First-principles data

IrAu3 (space group I4/mmm, no. 139) / PET-MAD-S 1.6 (machine-learned potential) / frequency of the lowest Γ-point optical mode (negative values denote imaginary frequencies): 96.04 cm^-1